Calculated properties

Q: What does rev-vdW-DF2 with spin-orbit coupling give for a 6-layer stack of BN in Ab Bc Ab Bc Ab Bc stacking (stacking notation starts at the bottom, capitals mark anions) (remark: not checked against measurements)?
A: The share of the conduction band minimum on layer 5 from the bottom is 12 % and the share of the conduction band minimum on layer 6 from the bottom is 4 %.

Task: estimate the ωB97M-V//ωB97X-D3(BJ) result for gaseous Rh(acac)(CO)⁻ (anion of: (acetylacetonato)(carbonyl)rhodium).
Answer: ground-state spin multiplicity 2

Task: estimate the transition-state theory on HSE06-D3(BJ)//r2SCAN+rVV10 result for the reaction [CHO2]* + Mo(CO)6 → [CHO2]Mo(CO)5* + CO at a full inhibitor layer of HCOOH (bound by HCOOH + OH* → CHO2* + H2O; 4.5 per nm²), less one molecule per cell, on amorphous Al2O3 with 7.2 OH per nm² (1.11 nm² cell, gas at 10 Pa) (remark: not checked against measurements; an unconfirmed saddle; one patch of a glass that a learned potential made; the slab has a lower form; with estimated vibrations).
Answer: Arrhenius activation energy of the reaction from the adsorbed state (250 °C) 1.39 eV, log10 of the rate constant of the reaction from the adsorbed state in s⁻¹ (250 °C) -1.1, log10 of the reverse rate constant in s⁻¹ (250 °C) 7.0 and log10 of the reaction probability per collision (250 °C) -11.5

Task: estimate the ωB97M-V//ωB97X-D3(BJ) result for the oxidative addition reaction PtCl2(CO) + H2O → PtH(OH)Cl2(CO) in the gas phase.
Answer: Eckart tunneling factor at the highest transition state (100 °C) 1.8, Eckart tunneling factor at the highest transition state (200 °C) 1.4, Eckart tunneling factor at the highest transition state (300 °C) 1.3 and Eckart tunneling factor at the highest transition state (400 °C) 1.2

Task: estimate the ωB97M-V/C-PCM//B3LYP-D4 result for acidic B–O hydrolysis by H3O⁺(aq) in borosilicate glass modeled as the BF2–OSi(OH)3 cluster (3 additional explicit H₂O, etchant at 1 mol L⁻¹, associative reaction path) (remark: this method missed its lab check; probably too high, as the hydronium must stay beside the bond).
Answer: Gibbs energy of the reactant complex relative to the separated reactants (25 °C) 36.8 kJ/mol, Gibbs energy of the first transition state relative to the separated reactants (B-O forms and H transfer, 25 °C) 33.0 kJ/mol, Gibbs energy of the first intermediate relative to the separated reactants (adduct, 25 °C) 20.2 kJ/mol, Gibbs energy of the second intermediate relative to the separated reactants (adduct, 25 °C) 22.8 kJ/mol and Gibbs energy of the product complex relative to the separated reactants (25 °C) 31.5 kJ/mol

Q: What does harmonic transition-state theory on optB88-vdW//rev-vdW-DF2 give for Mo(CO)6(a) → Mo(CO)5(a) + CO(a) on oxygen-precovered molybdenum (110) at 4.6 O nm⁻² (surface cell area 1.75 nm²) (remark: the same calculation in rev-vdW-DF2 missed its lab check on clean surfaces' barriers; may be too fast, as any rise to the separated fragments isn't counted)?
A: The log10 of the forward rate constant in s⁻¹ (200 °C) is 9.0, the log10 of the forward rate constant in s⁻¹ (300 °C) is 9.6, the log10 of the forward rate constant in s⁻¹ (400 °C) is 10.0 and the log10 of the reaction probability per collision from the gas (300 °C, if the layer doesn't block it) is 0.0.

Task: estimate the DFT-LDA result for rutile-structured TiO2 with Ti-site Si substitution (1 in 8 f.u.) ((001) film at +2% biaxial strain, space group C2, the ideal rutile cell's axes a ≤ b, single domain at 0 K and fixed strain) (remark: the same calculation in r2SCAN+rVV10 missed its lab check; functionals disagree on how polar it is; the cell is polar, so this may be a frozen ferroelectric's response; undoped rutile TiO2 comes out much too soft).
Answer: mean static permittivity 130, static permittivity normal to the film 145, static permittivity along a 122, static permittivity along b 122 and static permittivity along c 145

Task: estimate the r2SCAN meta-GGA result for vacancy-mediated migration of Au in molybdenum disilicide (MoSi2) (I4/mmm) (replacing silicon, with a silicon-site vacancy as its partner) (remark: this method missed its lab check; may not be converged with the cell's size).
Answer: activation energy of diffusion at a fixed vacancy concentration 0.95 eV

Q: What does PBE0-D3(BJ)//ωB97X-D3(BJ) give for the reactant complex of the gas-phase ligand exchange Ir(acac)(CO)2 + AlI3 → IrI(CO)2 + Al(acac)I2 (singlet; acac: acetylacetonate) (remark: not checked against measurements)?
A: The enthalpy at 298 K relative to the separated reactants is -90.6 kJ/mol.

Q: What does ωB97M-V//r2SCAN+rVV10 give for the reaction Mo(CO)6 → Mo(CO)5* + CO at a full inhibitor layer of butyltrihydroxysilane (bound by Si(nBu)(OH)3 + H* → SiC4H11O2* + H2O; 2.8 per nm²), less one molecule per cell, on a-SiO2 (4.1 OH/nm²) (1.45 nm² supercell) (remark: not checked against measurements; one patch of a glass that a learned potential made; the separated products may be too high; the slab has a lower form)?
A: The reaction energy (from the separated reactants to the separated products) is 0.30 eV.

Q: What does optB88-vdW//rev-vdW-DF2 give for the reaction tmeda* → CH3N(CH3)CH2CHN(CH3)CH3* + H* on Ni-terminated δ-Ni2Si(100) (axes b < a < c) (tmeda: tetramethylethylenediamine) (remark: the same calculation in rev-vdW-DF2 missed its lab check)?
A: The activation barrier from the adsorbed reactant is 1.34 eV and the energy of the transition state relative to the gas-phase reactant is -1.22 eV.

Q: What does PBEsol at r2SCAN's lattice give for In on Hf's site next to interstitial H in monoclinic HfO2 (P21/c) (charge 0, C1 symmetry, local vibrational mode: the 2nd highest of 2, a bend or wag of H across its bond to O)?
A: The harmonic wavenumber is 898 cm-1.

Q: What does RPBE//rev-vdW-DF2 give for Ir(MeCp)(chd) adsorbed on Ir(111) precovered with 7.4 O per nm² (1.61 nm² cell, chd: 1,3-cyclohexadiene) (remark: the same calculation in rev-vdW-DF2 missed its lab check on clean surfaces; an adsorbed state may be short-lived)?
A: The adsorption energy (negative if bound) is 0.58 eV and the change in adsorption energy from the clean surface (positive if weaker) is 0.04 eV.

Q: What does PBE0-D3(BJ)//ωB97X-D3(BJ) give for the gas-phase reaction MoO2Br2 + cyclo[NHSiH2NHSiH2] → MoO(cyclo[NSiH2NHSiH2])(OH)Br2 (second reactant: a molecular model of a silazane ring of two Si; surface modeled: silicon nitride) (remark: not checked against measurements; a structure keeps a stray imaginary mode)?
A: The activation enthalpy at 298 K (from separated reactants, singlet path) is 82.0 kJ/mol.

Task: estimate the r2SCAN meta-GGA result for the Σ55 (9-52)[11-2] symmetric tilt grain boundary in fcc Al (remark: not checked against measurements).
Answer: work of separation to the crystal's plain, relaxed faces 1.61 J/m² and work of cleaving the perfect crystal on the boundary's planes 2.26 J/m²

Task: estimate the HISS result for interstitial H in amorphous In-Ga-Zn-O with an In:Ga:Zn atomic ratio of 3:1:1 (EF = E_CBM, μ = ½E(H2)) (remark: a learned potential made the glass; not checked against measurements).
Answer: standard deviation over sites of the formation energy (charge +1) 0.25 eV and standard deviation over sites of the formation energy (charge -1, counting only the hydride at -1) 0.28 eV

Q: What does r2SCAN meta-GGA give for a Zn atom (bonded to 4 O; 2.63 Å from the defect) at interstitial H (charge -1; as a hydroxyl; nearest metals In at 2.6 Å, Zn at 2.6 Å, Ga at 2.7 Å, In at 2.7 Å and In at 2.7 Å) in amorphous form of InGaZnO4 (remark: such values missed their lab check; a learned potential made the glass; metals trap two of the electrons, and in HSE06 such forms are almost never as stable as charge +1)?
A: The quadrupole coupling C_Q of ⁶⁷Zn is -10.4 MHz and the field-gradient asymmetry η is 0.40.

Q: What does GGA-PBEsol give for wurtzite AlN with B on 8.33% of the cation sites ((0001) film at +1% biaxial strain, one quasi-random Al44B4N48 cell, uniform polarization reversal through the layered hexagonal structure) (remark: the same calculation in r2SCAN+rVV10 missed its lab check; real films switch at far lower fields)?
A: The intrinsic coercive field from the path's steepest slope (forward) is 30.1 MV/cm and the intrinsic coercive field from the path's steepest slope (backward) is 30.1 MV/cm.

Q: What does r2SCAN meta-GGA give for H interstitial near the amorphous HfO2/amorphous SiO2 interface (depth of 0.4 Å in amorphous SiO2 from interface 2, 1 O neighbor(s) in charge state +1, 1 Si neighbor(s) in charge state -1, EF = E_VBM of a-HfO2, referenced to molecular H2) (remark: one site in one model; not converged with the cell's size; its depth differs with its charge; not checked against measurements)?
A: The formation energy (charge -1) is 3.14 eV.

Q: What does harmonic transition-state theory on optB88-vdW//rev-vdW-DF2 give for the reaction Al(CH3)2BrCl* → Al(CH3)2Cl* + Br* on Al-terminated Al3Ti(110) (remark: the same calculation in rev-vdW-DF2 missed its lab check on barriers; an adsorbate has partly split)?
A: The log10 of the backward rate constant in s⁻¹ (300 °C, per site at unit coverages) is 9.3.

Task: estimate the r2SCAN meta-GGA result for an In atom (neighbours O at 2.04, 2.08, 2.23, 2.23, 2.27 and 2.52 Å; nearest metal In at 3.11 Å) in amorphous In-Ga-Zn-O (In:Ga:Zn = 10:1:1) (defect-free, melt-quenched sample 3) (remark: not checked against measurements; a learned potential made the glass).
Answer: initial-state In 1s binding-energy shift (relative to its element's mean in the defect-free film) -0.16 eV

Q: What does CCSD(T)//ωB97X-D3(BJ) give for the process HfF2(NH3)(g) + e⁻ → HfF(NH3)(g) + F⁺(g) + 2e⁻ (remark: not checked against measurements; the spin-orbit correction may lower a closed shell slightly too much)?
A: The thermochemical threshold energy at 0 K is 24.12 eV.

Q: What does r2SCAN meta-GGA give for InGaZnO4 (R3m) with Ta on 11.1% of the Ga sites (1.4×10²¹ cm⁻³) (crystal with Ga and Zn in separate layers, periodic array of neutral dopants, at the undoped r2SCAN lattice, no spin-orbit coupling) (remark: the same calculation in HSE06 missed its lab check)?
A: The calculated change in the band gap on doping (between the host-like band edges) is 0.075 eV.

Task: estimate the PBEsol ΔSCF on HSE06 geometries result for an Al atom (bonded to 2 O at 1.76 to 1.86 Å and 2 As at 2.41 to 2.47 Å; 0.3 Å into the amorphous Al2O3 from the interface) in a stack of Al2O3 on As-terminated GaAs(001) (remark: atoms' shifts narrowly missed their lab check; one small model of the interface; the frozen core made Al's shifts 12% off in test molecules).
Answer: core-level Al 2p binding-energy shift (relative to the mean line inside the amorphous Al2O3) -1.81 eV, initial-state part of the Al 2p shift (relative to the mean line inside the amorphous Al2O3) -0.69 eV and final-state (screening) part of the Al 2p shift (relative to the mean line inside the amorphous Al2O3) -1.12 eV

Task: estimate the transition-state theory on CCSD(T)//PBE0-D3(BJ) result for the gas-phase reaction GaH2Et → GaH3 + C2H4 (remark: not checked against measurements).
Answer: log10 of the high-pressure rate constant in s⁻¹ (200 °C) -2.9, log10 of the high-pressure rate constant in s⁻¹ (300 °C) -0.2 and log10 of the high-pressure rate constant in s⁻¹ (400 °C) 1.7

Q: What does r2SCAN meta-GGA give for Ta_Au at the (111) intrinsic stacking fault in gold (Au) (Fm-3m) (remark: not checked against measurements)?
A: The segregation energy (on the site nearest the fault plane, negative if bound) is 0.085 eV and the segregation energy (on the lowest site near the fault, negative if bound) is 0.013 eV.

Task: estimate the PBEsol at r2SCAN's lattice result for F_i-Se_Si in silicon (Si) (charge +1, C1 symmetry, local vibrational mode: the only one, mainly a stretch of Si-F).
Answer: harmonic wavenumber (64-site cell, one k-point) 777 cm-1

Q: What does ωB97M-V/C-PCM//B3LYP-D4 give for the hydrolysis of the Si–O bond of Si(OH)F2-OH in aqueous solution (in neat water with 3 additional explicit waters, associative route) (remark: this method missed its lab check; the change with temperature is unreliable; a lower path may exist)?
A: The log10 of the Eyring rate per bond in s⁻¹ (80 °C, in pure water) is 0.4 and the log10 of the Eyring rate per bond in s⁻¹ (160 °C, in pure water) is 1.1.

Task: estimate the harmonic transition-state theory on rev-vdW-DF2 result for the reaction SiBrN(CH3)2* → SiN(CH3)2* + Br* on Si-terminated NbSi2(10-12) (remark: this method missed its lab check on barriers).
Answer: log10 of the forward rate constant in s⁻¹ (200 °C) 7.2, log10 of the forward rate constant in s⁻¹ (300 °C) 8.3, log10 of the forward rate constant in s⁻¹ (400 °C) 9.0 and log10 of the backward rate constant in s⁻¹ (300 °C, per site at unit coverages) 3.4

Task: estimate the r2SCAN+rVV10 result for Ca-Zr co-doped wurtzite AlN with 16.7% Ca and 16.7% Zr on the cation sites ((0001) film, in-plane biaxial strain +3%, a single quasi-random Al32Ca8Zr8N48 configuration).
Answer: volume per cation site 24.98 Å³, c/a ratio 1.461, mean internal parameter u 0.4050 and mean in-plane stress (positive if tensile) 7.6 GPa

Task: estimate the r2SCAN meta-GGA result for a Zn atom (bonded to 4 O at 1.90 to 1.98 Å) in amorphous In-Ga-Zn-O (In:Ga:Zn = 1:4:1) (defect-free, melt-quenched sample 2) (remark: such values missed their lab check; a learned potential made the glass).
Answer: quadrupole coupling C_Q of ⁶⁷Zn 14.4 MHz and field-gradient asymmetry η 0.88

Q: What does RPBE//rev-vdW-DF2 give for the reaction CC(O)CHC(CF2)O* → CHC(CF2)O* + CCO* on Cu(111) (remark: not checked against measurements)?
A: The reaction energy (each species adsorbed separately) is -0.57 eV.